Simulation summary

Co1 Ni1 Pd1 [P3m1, trigonal], (11-20) face, 5.2-Å-thick slab; EAM (force field); surface energy 1.88 J/m²
Pt1 Se1 Te1 [P3m1, trigonal], (11-20) face, 7.8-Å-thick slab; GGA-PBEsol; surface energy 1.00 J/m²
Lu1 O3 Y1 [P3m1, trigonal], (11-20) face, 7.2-Å-thick slab; CHGNet 0.3.0 (machine-learned potential); surface energy 1.15 J/m²
La2 O1 S2 [Pnma, orthorhombic], (0 1 0) face, 8.2-Å-thick slab; GGA-PBE; surface energy 0.83 J/m²
LiCuS [P42/mmc], (101) surface, 12.7 Å film; PBEsol+U (remark: doubtful: it includes the strain energy of another functional's geometry); surface energy 0.36 J/m²
alpha-GeTe, (11-20) face, 4.2-Å-thick slab; GGA-PBEsol; surface energy 0.28 J/m²
Al2PAs [R3m], (11-20) surface, 17.7 Å film; PW91 (remark: doubtful: it includes the strain energy of another functional's geometry); surface energy 0.80 J/m²
V2CrFe [P4/mmm], (110) surface, 6.0 Å film; GGA-PBEsol (remark: doubtful); surface energy 3.28 J/m²
sinoite (Si2N2O), (0 1 0) face, 11.1-Å-thick slab; GGA-PBEsol (remark: doubtful: it includes the strain energy of another functional's geometry); surface energy 2.17 J/m²
Al5 As2 N3 [I-4m2, tetragonal], (1 0 0) face, 5.3-Å-thick slab; vdW-DF (remark: doubtful: it includes the strain energy of another functional's geometry); surface energy 1.16 J/m²
BaHfS3 [P3m1], (11-20) surface, 8.9 Å film; PET-OMat-S (machine-learned potential); surface energy -0.03 J/m²
Na1 Sb1 Zn1 [P4/nmm, tetragonal], (1 0 0) face, 8.8-Å-thick slab; GGA-PBEsol; surface energy 0.41 J/m²
Ge2 Si2 Ti1 V1 [C2, monoclinic], (1 0 0) face, 8.3-Å-thick slab; r2SCAN meta-GGA (remark: doubtful: it includes the strain energy of another functional's geometry); surface energy 1.63 J/m²
LiCuS2 [Pnnm], (100) surface, 11.7 Å film; PBE+D3(BJ) (remark: doubtful: it includes the strain energy of another functional's geometry); surface energy 0.57 J/m²
Ga1 N3 Sc2 [Immm, orthorhombic], (0 1 0) face, 4.5-Å-thick slab; GGA-PBEsol (remark: doubtful: it includes the strain energy of another functional's geometry); surface energy 1.13 J/m²
As2 Nb1 [C2/m, monoclinic], (1 0 0) face, 12.3-Å-thick slab; rSCAN (remark: doubtful: it includes the strain energy of another functional's geometry); surface energy 1.54 J/m²